Computed values

| formula | symmetry | method | theoretical difference between the direct and fundamental band gaps (GLLB-SC) [eV] |
|---|---|---|---|
| IrVO₄ (iridium vanadium oxide) | P2₁ | GLLB-SC | 0.06 |
| GaZn₂SbN₄ | Pmn2₁ | GLLB-SC | 0.00 |
| Ca₅Ga₂As₆ (calcium gallium arsenide) | Pbam | GLLB-SC | 0.00 |
| TaRhSn | F-43m | GLLB-SC | 0.32 |
| gamma-cesium tin bromide | - | GLLB-SC | 0.00 |
| PbBrCl (lead bromochloride) | Pnma | GLLB-SC | 0.18 |
| zinc-blende ZnS | - | GLLB-SC | 0.00 |
| Cs₂Sn₄Se₉ (cesium tin selenide) | C2 | GLLB-SC | 0.00 |